BePdSe₂(114) slab (space group #131) | r²SCAN | surface formation energy 0.68 J/m^2
ReAsS (space group Pmn21) | r²SCAN | B0 167 GPa